## Hf2Ni9Ga (space group P4/mmm, no. 123)
r2SCAN meta-GGA results
Bader partial charge averaged over Hf sites: 1.59 e
Bader partial charge averaged over Ni sites: -0.40 e
Bader partial charge averaged over Ga sites: 0.44 e

## CaSn3Br8 (space group R-3m, no. 166)
r2SCAN+rVV10 results
Bader partial charge averaged over Ca sites: 1.56 e
Bader partial charge averaged over Sn sites: 1.19 e
Bader partial charge averaged over Br sites: -0.64 e

## MgMn4O8 (space group C2/m, no. 12)
r2SCAN+U results
Bader partial charge averaged over Mg sites: 1.74 e
Bader partial charge averaged over Mn sites: 1.93 e
Bader partial charge averaged over O sites: -1.18 e

## Fr2KGdCl6 (space group Fm-3m, no. 225)
r2SCAN+rVV10 results
Bader partial charge averaged over Fr sites: 0.90 e
Bader partial charge averaged over K sites: 0.84 e
Bader partial charge averaged over Gd sites: 2.09 e
Bader partial charge averaged over Cl sites: -0.79 e

## CaYPd2 (space group Fm-3m, no. 225)
r2SCAN meta-GGA results
Bader partial charge averaged over Ca sites: 1.31 e
Bader partial charge averaged over Y sites: 1.66 e
Bader partial charge averaged over Pd sites: -1.49 e

## Ca2MnAlSe5 (space group Cmc21, no. 36)
r2SCAN meta-GGA results
Bader partial charge averaged over Ca sites: 1.52 e
Bader partial charge averaged over Mn sites: 1.19 e
Bader partial charge averaged over Al sites: 2.24 e
Bader partial charge averaged over Se sites: -1.29 e

## La2Rh3GaGe4 (space group P-4m2)
r2SCAN meta-GGA results
Bader partial charge averaged over La sites: 1.57 e
Bader partial charge averaged over Rh sites: -0.89 e
Bader partial charge averaged over Ga sites: 0.11 e
Bader partial charge averaged over Ge sites: -0.14 e

## AgInCl4 (space group P-42c, no. 112)
r2SCAN+rVV10 results
Bader partial charge averaged over Ag sites: 0.59 e
Bader partial charge averaged over In sites: 1.67 e
Bader partial charge averaged over Cl sites: -0.57 e

## BaRh2(SeO3)4 (space group P2/c, no. 13)
r2SCAN meta-GGA results
Bader partial charge averaged over Ba sites: 1.71 e
Bader partial charge averaged over Rh sites: 1.46 e
Bader partial charge averaged over Se sites: 2.04 e
Bader partial charge averaged over O sites: -1.07 e

## Si3Cl8 (space group F-43c)
r2SCAN+rVV10 results
Bader partial charge averaged over Si sites: 2.01 e
Bader partial charge averaged over Cl sites: -0.75 e

## Ag4Zn3Ga4 (space group Pmmm)
r2SCAN meta-GGA results
Bader partial charge averaged over Ag sites: -0.19 e
Bader partial charge averaged over Zn sites: 0.17 e
Bader partial charge averaged over Ga sites: 0.06 e

## C12H14N2O2S2 (space group P-1)
r2SCAN+rVV10 results
Bader partial charge averaged over C sites: 0.26 e
Bader partial charge averaged over H sites: 0.12 e
Bader partial charge averaged over O sites: -1.20 e
Bader partial charge averaged over N sites: -1.30 e
Bader partial charge averaged over S sites: 0.09 e

## NiN2Se2 (space group C2/m, no. 12)
r2SCAN+rVV10 results
Bader partial charge averaged over Ni sites: 0.51 e
Bader partial charge averaged over N sites: -0.01 e
Bader partial charge averaged over Se sites: -0.24 e

## TmCuB5O10 (space group Ibam, no. 72)
r2SCAN+U results
Bader partial charge averaged over Tm sites: 2.32 e
Bader partial charge averaged over Cu sites: 1.29 e
Bader partial charge averaged over B sites: 2.44 e
Bader partial charge averaged over O sites: -1.58 e

## Sc2TaCo2 (space group Immm, no. 71)
r2SCAN meta-GGA results
Bader partial charge averaged over Sc sites: 1.51 e
Bader partial charge averaged over Ta sites: -0.04 e
Bader partial charge averaged over Co sites: -1.48 e

## Ca2Cu3O4Br2 (space group I4/mmm, no. 139)
r2SCAN+U results
Bader partial charge averaged over Ca sites: 1.60 e
Bader partial charge averaged over Cu sites: 1.13 e
Bader partial charge averaged over O sites: -1.25 e
Bader partial charge averaged over Br sites: -0.80 e